{"compound": "Na4Ag2BrCl5", "space_group": "Cmmm", "method": "r2SCAN+D3(BJ)-ATM", "remark": "doubtful: it includes the strain energy of another functional's geometry", "energy of mixing from Na2AgCl3 and Na2AgBr3 in the I4/mmm structure [meV/atom]": -3.208}
{"compound": "AsSb3Se3Te3", "space_group": "Pm", "method": "BEEF-vdW", "electron effective mass [electron masses]": 0.16}
{"compound": "Ga3N2Sb", "space_group": "Cm, No. 8", "method": "HSE06 hybrid DFT", "remark": "doubtful", "density of states within about 0.4 eV of the Fermi level [states/eV per atom]": 0.117}
{"compound": "AlSbO4", "space_group": "P3121", "method": "DFT (PBEsol)", "static dielectric constant": 6, "measured": "AlSbO4 (P42/mnm): static permittivity = 6.3 (ceramic, at 4 GHz)"}